Computed values

At the PBE level, defect chalcopyrite CdGa2Te4 (+1.5% [001] uniaxial strain) shows an energy relative to the unstrained cell of 0.477 meV/atom and a uniaxial stress, positive in tension of 0.374 GPa. According to PBEsol, KYCu2O4 [Amm2] has a density of states within about 0.2 eV of the Fermi level of 0.259 states/eV per atom and a spin polarisation near the Fermi level of 15.22 %. According to PBEsol, cubic BaSrRu2O6 [Fm-3m] (under biaxial strain of -1.5% in the (111) plane) has a volume of 12.1 Å³ per atom. At the GW (G₀W₀@PBE) level, trigonal BeZnO2 [P3m1] (-1.5% [1-100] uniaxial strain) shows a computed band gap of 3.99 eV. According to rSCAN, trigonal ordered HfS1.5Se0.5 [P3m1] has a computed smallest direct gap of 1.659 eV. At the PET-MAD-S 1.6 (machine-learned potential) level, tetragonal ordered Sc0.75Al0.25N [I4/mmm] (biaxially strained by +1% in the (001) plane, cell otherwise fixed) shows an energy relative to the unstrained cell of 3.162 meV/atom and a mean in-plane stress, positive in tension of 4.645 GPa. According to LDA, orthorhombic ordered Hf0.5Ti0.5O2 [Pmc2_1] has a lattice constant a of 3.810 Å, a lattice constant b of 9.252 Å, a lattice constant c of 6.075 Å, a density of 4.503 g/cm³ and a mean distance to the nearest neighbour of 1.879 Å. As measured, Hf0.5Ti0.5O2 (Pbcn) has a density of 7.21 g/cm³. At the LDA level, trigonal Sn3SiGe5C9 [P31m] (biaxially strained by +2% in the (0001) plane, cell otherwise fixed) shows a computed smallest direct gap of 1.925 eV. According to PBEsol+D3, monoclinic MgZnAs2O7 [C2] (ordered C2 structure with 33% unlike-atom pairs) has a hole mass (harmonic mean over directions) of 3.431 m_e. According to LDA, hexagonal GaN [P-6m2] (remark: doubtful: it includes the strain energy of another functional's geometry) has an energy relative to the wurtzite structure of 950.5 meV/atom. According to MACE-MPA-0 (machine-learned potential), RbAuTe2 [P63/mmc] has a volume of 33.5 Å³ per atom. According to PBEsol, rhombohedral Pb2HfTiO6 [R3m] has a mean electron effective mass of 1.17 electron masses.